First-principles data

Crystal; Space group; System; Functional; Remark; Result
URuB4; Cmmm; +3% uniaxial strain along [001], other dimensions held; LDA; -; DOS within ~0.4 eV of EF 1.041 states/eV per atom
CdPd2Ag; Fm-3m; -; AM05; -; formation enthalpy -0.27 eV/atom
hexagonal GaAlCo6Si4; P6/mmm; -; PBEsol+SOC; doubtful; magnetic moment 0.08 μB per atom
hexagonal Bi2SnZr6; P-62m; -; r2SCAN; -; "DOS within ~0.2 eV of EF 0.367 states/eV per atom; G_Hill 44.45 GPa; aggregate Young's modulus Y (VRH) 117.3 GPa; C11 171.8 GPa; C12 94.03 GPa; C13 73.90 GPa"
trigonal MoVSi3C5; P3m1; -; PBEsol; -; formation enthalpy 0.04 eV/atom
monoclinic magnesium orthostannate (Mg2SnO4); C2/m; uniaxial strain ε = +0.75% along [100]; r2SCAN; -; "orientationally averaged effective hole mass (harmonic average) 2.370 m0; E_strain 0.278 meV/atom; uniaxial stress σ (positive in tension) 1.306 GPa"
As2Se3; C2/m; -; HSE06+D3; -; "minimum first-shell distance around Se 2.402 Å; d_max from Se to its first coordination shell 2.861 Å"
Ga5AlB2N8; P3m1; at 3 GPa; HSE06; -; V/N 9.8 Å³/atom
monoclinic Zn6HgCdTe8; Cm; -; PBEsol+D3(BJ); doubtful: it includes the strain energy of another functional's geometry; formation enthalpy -0.14 eV/atom
cubic Ag15P4S16Cl3; I-43d; -1.5% equibiaxial strain in (110); vdW-DF2; -; theoretical smallest valence-to-conduction band gap at the same k-point 1.610 eV
HfMn3Zn8; P3m1; -; r2SCAN; -; V/N 14.8 Å³/atom
tetragonal Al4InAs4Sb; I-4m2; -; r2SCAN; -; theoretical smallest valence-to-conduction band gap at the same k-point 1.327 eV
rhombohedral W4V9; R-3m; -; r2SCAN; -; magnetic moment 0.10 μB per atom
triclinic C4H4I2; P-1; -; SevenNet-0 (machine-learned potential); doubtful: it includes the strain energy of another functional's geometry; formation enthalpy 0.03 eV/atom
tetragonal YBaAs; I4/mmm; -; GAM; -; V/N 33.5 Å³/atom
monoclinic Cu4PtCo3; P2/m; -0.8% equibiaxial strain in (001); r2SCAN; -; magnetic moment 0.73 μB per atom
tetragonal PdNb2; P4/nmm; -; optPBE-vdW; -; V/N 17.3 Å³/atom
orthorhombic TiZr2NbN2; Amm2; -; PBEsol; -; "reflectivity at 589 nm 51.73 %; index of refraction at 589 nm 3.357; optical extinction coefficient at a wavelength of 589 nm 2.972; index of refraction at 193 nm 1.762; optical extinction coefficient at a wavelength of 193 nm 2.211"
trigonal germanium carbide (GeC); P3m1; under 4 GPa; HISS; -; theoretical smallest valence-to-conduction band gap at the same k-point 4.955 eV
Ir3Co4; R3m; +2% uniaxial strain along [1-100]; HSE06; -; "DOS within ~0.2 eV of EF 0.421 states/eV per atom; spin polarization near the Fermi level -17.20 %; maximum spin magnetic moment on a single atom 2.216 μ_B"
rhombohedral MoZnCl6; R-3; -; r2SCAN; -; "DOS within ~0.2 eV of EF 0.297 states/eV per atom; spin polarization near the Fermi level 100 %; maximum spin magnetic moment on a single atom 1.716 μ_B"
TaNiGa; Cmcm; -1% biaxial strain in the (010) plane; r2SCAN; -; "DOS within ~0.2 eV of EF 0.402 states/eV per atom; E_strain 1.784 meV/atom; mean biaxial stress (tension positive) -1.999 GPa"
tetragonal SnInAuTe4; I-4; in the AgInSnTe4 lattice; evGW0@r²SCAN; -; theoretical energy band gap 0.90 eV
monoclinic Sn2H2Cl4; P2_1/c; under 0.5 GPa; GLLB-SC; -; orientationally averaged effective hole mass (harmonic average) 1.747 m0